Computed values

[WC] TlCr in Fd-3m: magnetic moment = 0.00 μB per atom
[HISS] MnFe2Co4Pt2 in P3m1, +2% biaxial strain in the (0001) plane, other dimensions held (remark: doubtful: the cells may be in different spin or electronic states, so their differences needn't come from the stated change): magnetic moment = 2.16 μB per atom
[TM] RuSrBa₂O₆ in R-3: magnetic moment = 0.20 μB per atom
[r²SCAN+rVV10] HfMnCu₂S₄ in I-42m: magnetic moment = 0.00 μB per atom